Simulation summary

Calculations on substitutional Be on the Si site at the 30° Shockley partial dislocation in Si (Fd-3m) (Burgers vector 1/6⟨112⟩, line along ⟨110⟩, glide plane (111), core structure: glide set, with its core atoms paired along the line, one defect per 15.4 Å of line) with r2SCAN meta-GGA yield a distance from Be to its nearest atom (at the core, charge -1) of 2.25 Å, a Löwdin charge of Be (at the core, charge -1) of 1.34 e, a Hirshfeld moment of Be (at the core, charge -1) of 0.12 μB, a distance of its best site from the core's centre (charge -1) of 2.0 Å and an excess Voronoi volume of its best site in the clean core (charge -1) of 8.2 %.

With ωB97X-D3(BJ), we obtain for the gas-phase oxidative addition Rh(C2H4)2(acac) + PH3 -> RhH(C2H4)2(acac)(PH2) (acac = acetylacetonate) (acac: acetylacetonate) a Hirshfeld charge on the Rh in the first reactant of 0.36 e, a P-H distance (reacting bond in the second reactant) of 1.42 Å, a P-H Mayer bond order (reacting bond in the second reactant) of 0.98 and a Hirshfeld charge on the P in the second reactant of 0.02 e.

Calculations on one Ne atom on free-standing monolayer h-BN with a triangular 16-atom hole (ten B and six N) whose 12 rim atoms are replaced by O (the defect, once relaxed, is different on its two sides, one of which is termed upper) with RPBE-D3(0) on r2SCAN+rVV10 geometries (remark: r2SCAN+rVV10 missed its lab check on the few such cases measured) yield an adsorption energy (in its physisorption well on the upper side, negative if bound) of -0.042 eV.

With r2SCAN ΔSCF, we obtain for Hf on La's site next to Y on La's site in hexagonal La2O3 (P-3m1) (charge +1, on the O site with 4 La at 2.37 to 2.45 Å, atom: O with 1 Hf at 2.16 Å, 1 Y at 2.54 Å and 3 La at 2.62 to 3.00 Å, 2.2 Å from the defect) (remark: such values missed their lab check) a core-level O 1s binding-energy shift (relative to the same site in the perfect crystal) of 0.54 eV, a core-level O 1s binding-energy shift (relative to the mean over O's sites in the perfect crystal) of 0.27 eV, an initial-state part of the O 1s shift (relative to the same site in the perfect crystal) of 0.35 eV and a final-state (screening) part of the O 1s shift (relative to the same site in the perfect crystal) of 0.19 eV.

Calculations on the reaction Mn* + 2 Cl* + iPrOH(g) → Mn vacancy + MnCl(OiPr)(g) + HCl(g) at a top Mn atom (originally bonded to 5 Cl) on MnCl2 (10-14) (1.58 nm² slab cell) with HSE06-D3(BJ)//r2SCAN+rVV10 (remark: r2SCAN+rVV10 missed its lab check on which materials etch) yield an overall reaction energy per atom removed of 3.89 eV.

Calculations on the W_In defect in zinc-blende InP (F-43m) (zero net charge, N↑ − N↓ = 1) with r2SCAN + T-matrix and Boltzmann transport (remark: this method missed its lab check; leaves out scattering by the defect's spin or reorientation; sensitive to a small gap between the defect's levels) yield a lattice thermal conductivity at 300 K (1e17 defects/cm³) of 64.1 W/(m K), a lattice thermal conductivity at 300 K (1e18 defects/cm³) of 63.0 W/(m K), a lattice thermal conductivity at 300 K (1e19 defects/cm³) of 54.6 W/(m K), a lattice thermal conductivity at 300 K (1e20 defects/cm³) of 31.4 W/(m K) and a lattice thermal conductivity at 300 K (1e21 defects/cm³) of 13.9 W/(m K).

Calculations on an extra Rh atom in amorphous La2Si2O7 (charge +1, mean over cells) with r2SCAN meta-GGA (remark: not checked against measurements; a learned potential made the glass) yield a barrier to migrate 10 Å from its lowest site of 2.41 eV.

Calculations on a Hf atom (bonded to 4 N, and to 2 Ir of the surface) of intact adsorbed Hf(NEtMe)4 on pristine Ir(111) (coverage 0.63 × 10¹⁴ cm⁻²) with PBEsol ΔSCF on r2SCAN+rVV10 geometries (remark: its lab check passed, but had no case like this; its calibration, in a metal, may not carry over; less sure for a transition metal in a compound) yield a core-level Hf 4f7/2 binding energy (from the Fermi level, calibrated to one measured line) of 14.97 eV.